crystal	case	method	remark	G_rel of the product complex (25 °C, reference: infinitely separated reactants) [kJ/mol]
breaking of the Si–H bond in SiH3-H by aqueous OH⁻	with 3 extra explicit water molecules and 1 M etchant, via an associative route	r2SCAN-D4/SMD//B3LYP-D4	this method missed its lab check	-71.8
the aqueous cleavage of the Al-O bond of Al(OH)2(H2O)-OAl(OH)2(H2O) (a cluster model of Al2O3) by HO2⁻ (keeping its O-O bond)	3 further explicit waters, etchant at 1 mol/L, a path on which the metal first binds the new group	LC-ωPBE-D3(BJ)/SMD//B3LYP-D4	this method missed its lab check; includes the metal's uptake of water; the metal may hold too few waters; forms with a further bridge, which can be much lower, were left out	-27.3
aqueous cleavage of the In-O bond of In(OH)2(H2O)-OSn(OH)3 (a cluster model of an oxide of In, Ga, Zn or Sn, such as IGZO or ITO) by H2O2 (keeping its O-O bond)	extra explicit waters: 3, etchant: 1 M, path: new group binds to the metal first	LC-ωPBE-D3(BJ)/SMD//B3LYP-D4	this method missed its lab check; includes the metal's uptake of water; the metal may hold too few waters; forms with a further bridge, which can be much lower, were left out	-42.5
the aqueous cleavage of the Hf-O bond of Hf(OH)3-OTi(OH)3 (a cluster model of doped or mixed HfO2) by H2O2 (keeping its O-O bond)	3 further explicit waters, etchant at 1 mol/L, a path on which the metal first binds the new group	LC-ωPBE-D3(BJ)/SMD//B3LYP-D4	this method missed its lab check; includes the metal's uptake of water; the metal may hold too few waters; forms with a further bridge, which can be much lower, were left out	-18.6
aqueous cleavage of the Si-O bond of Si(OH)3-OH by HF with acetic acid	associative mechanism, 3 additional explicit waters, preformed etchant complex at 1 mol/L	PBE0-D3(BJ)/SMD//B3LYP-D4	this method missed its lab check	-8.0
aqueous cleavage of the Sn-O bond of Sn(OH)3-OZn(OH)(H2O)2 (a cluster model of an oxide of In, Ga, Zn or Sn, such as IGZO or ITO) by H2O2 (keeping its O-O bond)	extra explicit waters: 3, etchant: 1 M, path: new group binds to the metal first	LC-ωPBE-D3(BJ)/SMD//B3LYP-D4	this method missed its lab check; includes the metal's uptake of water; the metal may hold too few waters; forms with a further bridge, which can be much lower, were left out	-52.9
aqueous cleavage of the Al-O bond of Al(OH)2(H2O)-OSi(OH)3 (a cluster model of a silicate of Al) by NH2OH (by its O)	extra explicit waters: 3, etchant: 1 M, path: new group binds to the metal first	LC-ωPBE-D3(BJ)/SMD//B3LYP-D4	this method missed its lab check; includes the metal's uptake of water; the metal may hold too few waters; forms with a further bridge, which can be much lower, were left out	-8.6
attack of F⁻ in water that cleaves the Si–N bond at the Si(NH2)-NH corner of a Si4(NH)6 cage (a model of silicon nitride with the other corners H-capped)	with 3 extra explicit water molecules and 1 M etchant, via an associative route	ωB97M-V/SMD//B3LYP-D4	this method missed its lab check	-20.6
aqueous cleavage of the Si-O bond of SiF3-OAs(OH)2 (a cluster model of arsenic-doped oxide) by water	microsolvated by 3 additional waters, in pure water, associative channel	LC-ωPBE-D3(BJ)/SMD//B3LYP-D4	this method missed its lab check	4.2
splitting of the silicon model compound Si(OH)3-SiH2OH at the Si-Si bond by the F⁻ anion in water	with 3 extra explicit water molecules and 1 M etchant, via an associative route	DLPNO-CCSD(T)/CBS//B3LYP-D4 plus ωB97M-V/SMD solvation	this method missed its lab check	-110.1
the aqueous cleavage of the Si-O bond of Si(OH)F2-OSiH3 (a cluster model of SiO2) by H3PO4 with H3O⁺	3 further explicit waters, etchant at 1 mol/L, its parts already together, associative path	PBE0-D3(BJ)/SMD//B3LYP-D4	this method missed its lab check	30.5
aqueous-phase scission of the aluminum–oxygen bond in AlF2(H2O)-OAl(OH)2(H2O) (a molecular model for Al2O3) by H2O2 (whose oxygen–oxygen bond stays intact)	extra explicit waters: 3, etchant: 1 M, path: new group binds to the metal first	ωB97M-V/C-PCM//B3LYP-D4	this method missed its lab check; includes the metal's uptake of water; the metal may hold too few waters; forms with a further bridge, which can be much lower, were left out	1.4
NH3-facilitated reaction of water with SiH2(SiH3)-SiH3 (a silicon cluster model) that breaks the Si–Si bond in aqueous solution	with 3 extra explicit water molecules and 1 M etchant, via an associative route	DLPNO-CCSD(T)/CBS//B3LYP-D4 plus ωB97M-V/SMD solvation	this method missed its lab check	-30.9
the aqueous cleavage of the Si-O bond of Si(OSiH3)F2-OSiH3 (a cluster model of SiO2) by water (helped by F⁻)	3 further explicit waters, etchant at 1 mol/L, associative path	ωB97M-V/C-PCM//B3LYP-D4	this method missed its lab check	24.2
aqueous cleavage of the Si-N bond of Si(NH2)2(OH)-NHSiH3 (a cluster model of silicon nitride) by water (helped by acetic acid)	with 3 extra explicit water molecules and 1 M etchant, via an associative route	r2SCAN-D4/SMD//B3LYP-D4	this method missed its lab check	-92.4
Al–O bond cleavage by HCl in the aluminum silicate cluster model Al(OH)2(H2O)-OSi(OH)3 in aqueous solution	extra explicit H2O: 3, etchant: 1 mol/L, preassociated, pathway: metal binds incoming ligand first	DLPNO-CCSD(T)/CBS//B3LYP-D4 plus ωB97M-V/SMD solvation	this method missed its lab check; includes the metal's uptake of water; the metal may hold too few waters; forms with a further bridge, which can be much lower, were left out	-9.6